Task: estimate the r²SCAN ΔSCF on r²SCAN+rVV10 geometries result for a Cl atom (bonded to Ta, and to Al of the surface; one of 4 alike) of intact adsorbed TaCl5 on pristine NiAl (110) facet (θ = 1.08 nm⁻²) (remark: its lab check passed, but had no case like this).
Answer: BE(Cl 2p3/2) relative to the Fermi edge with single-line experimental calibration 198.93 eV

Q: What does r²SCAN ΔSCF on r²SCAN+rVV10 geometries give for a Cl atom (in ClHSi; bonded to Si) of the adsorbed product of the step N-SiH2Cl* + H → N-SiHCl* + H2 (earlier: SiH2Cl2 binds at N-H and loses Cl as HCl) on (0001)-oriented β-Si₃N₄ with surface concentrations of 6.0 × 10¹⁴ NH₂/cm² and 6.0 × 10¹⁴ NH/cm² (θ = 0.67 nm⁻²) (remark: its lab check passed, but had no case like this; the product may have lower forms)?
A: The Cl 2p3/2 core-level binding energy (CLBE, from the surface's pre-adsorption vacuum level, aligned to one measured peak) is 203.88 eV.

Q: What does RPBE ΔSCF on r²SCAN+rVV10 geometries give for a Cl atom (in Cl2MoO2; bonded to Mo, and to Al of the surface) of reacted MoO2Cl2 (split into ClMo (on Al), 2 × O (on Al) and Cl (on Al)) on bare Al(111) (coverage 0.91 per nm²) (remark: its lab check passed, but had no case like this; other products may be lower)?
A: The BE(Cl 2p3/2) relative to the Fermi edge with single-line experimental calibration is 198.86 eV.

Q: What does HSE06 ΔSCF on r²SCAN+rVV10 geometries give for a Cl atom (in Cl5Si2; bonded to Si, and to Al of the surface; Cl-Si 2.39 Å, Cl-surface Al 2.39 Å) of reacted Si2Cl6 (split into Cl5Si2 (on Al and O) and Cl (on Al)) on clean α-Al₂O₃(0001) slab (θ = 0.73 nm⁻²) (remark: its lab check passed, but had no case like this; other products may be lower)?
A: The Cl 2p3/2 core-level binding energy (CLBE, from the surface's pre-adsorption vacuum level, aligned to one measured peak) is 203.76 eV.